Simulation summary

Crystal, Symmetry, Theory, Remark, Adsorption energy of S by RPBE [eV]
Be17Zr2, R-3m, RPBE, −3.18 eV and −3.29 eV on other faces, -2.73
AlNi6W, P4/mmm, RPBE, -, -2.32